{"formula": "SnSi₂(110) surface", "sg": "#139", "case": "film thickness 9.4 Å", "xc": "SCAN", "calculated Eg [eV]": 0.00}
{"formula": "SnIn", "sg": "#12", "observed": "SnIn (phase not stated): band gap 0 eV (a metal, no gap)", "xc": "r2SCAN", "calculated Eg [eV]": 0.00}